Calculated properties

With r2SCAN, we obtain for Bi$_{2}$MgTiO$_{6}$ (P4mm, #99) a m$_{e}$* of 0.36 mₑ.

With r2SCAN+rVV10, we obtain for C5H5BClNO2 (P21/c) an E_above_hull of 311 meV/atom, a cohesive energy of 5.07 eV atom⁻¹ and a density of 1.64 g/cm3.

With r2SCAN, we obtain for SrAgGa$_{2}$ (R$\bar{3}$m, #166) a ρ × λ (worst axis) of 38.8 ×10⁻¹⁶ Ω m².

With r2SCAN, we obtain for Pt$_{2}$AuGa$_{4}$ (C2/m, #12) a bulk modulus B of 124 GPa.

Calculations on Ti$_{9}$In$_{3}$O$_{2}$ (C2, #5) with r2SCAN yield a calculated band gap of 0.00 eV.

With r2SCAN, we obtain for RbTlZnF6 (P312) a volume of 18.4 A^3/atom.

With r2SCAN shifted to the HSE06 gap, we obtain for CaCoN (P4$_{2}$/mmc, #131) a calculated absorption onset relative to the band gap of 0.01 eV, a direct absorption edge (α = 10 μm⁻¹) of 1.03 eV, a direct absorption coefficient at 589 nm of 22 per μm and a limiting efficiency of a 0.5-micrometre-thick solar cell based on the direct absorption spectrum of 24.3 %.

With r2SCAN, we obtain for ScTi$_{2}$Co$_{9}$ (R$\bar{3}$m, #166) a Sc magnetic moment of -0.34 μ_B and a Ti magnetic moment of -0.86 μ_B.

Calculations on CoPtTeO$_{6}$ (P4$_{2}$nm, #102) with r2SCAN+U yield a Te–O nearest-neighbor distance of 1.94 angstrom, a Pt–O nearest-neighbor distance of 2.00 angstrom and a Co–O nearest-neighbor distance of 2.02 angstrom.

Calculations on Tl$_{2}$YNpSe$_{4}$ (P2/m, #10) with r2SCAN+rVV10 yield a volume of 29.3 A^3/atom.

Calculations on V4Cr2C3S3 (C2/c) with r2SCAN yield an electric field gradient (EFG) V$_{zz}$ at chromium nuclei of 0.39 ×10²¹ V/m², an EFG asymmetry parameter η at the Cr site of 0.35, an unsigned quadrupole coupling constant (QCC) of Cr of 1.40 MHz and a Cr NQR frequency ν$_{NQR}$ (highest line) of 0.716 MHz.

With r2SCAN, we obtain for Ca$_{6}$Zn$_{5}$In (Cmmm, #65) an electric field gradient (EFG) V$_{zz}$ at indium nuclei of -1.87 ×10²¹ V/m², an EFG asymmetry parameter η at the In site of 0.31, an unsigned quadrupole coupling constant (QCC) of In of 34.9 MHz and an In NQR frequency ν$_{NQR}$ (highest line) of 5.77 MHz.